Calculated properties

An O vacancy holding one H (charge 0; as H on metal; the missing O was bonded to 2 In and 1 Zn; nearest metals Zn at 1.7 Å, In at 2.3 Å, In at 2.4 Å, Ga at 3.2 Å and Ga at 3.7 Å) in low-density non-crystalline InGaZnO₄ (mass density 4.75 g/cm³) was studied in HSE06 (remark: not checked against measurements; a learned potential made the glass), where its energy relative to the mean of the two neighbouring charge states (positive if this form is never stable) equals 0.90 eV.
Within HSE06, an O vacancy (charge +1; the missing O was bonded to 2 In and 2 Ga; nearest metals Ga at 1.8 Å, In at 2.5 Å, Ga at 2.6 Å, In at 2.8 Å and Ga at 3.4 Å) in amorphous In-Ga oxide (In:Ga = 2:1) (remark: not checked against measurements; a learned potential made the glass; it may ionize in a larger cell) is found to have an energy relative to the mean of the two neighbouring charge states (positive if this form is never stable) of 1.46 eV.